Hf4Ir4Co4ZnIn3 (P-43m) / r2SCAN meta-GGA (remark: doubtful: it includes the strain energy of another functional's geometry) / mixing energy relative to HfIrCoIn and HfIrCoZn in the F-43m structure 2.863 meV per atom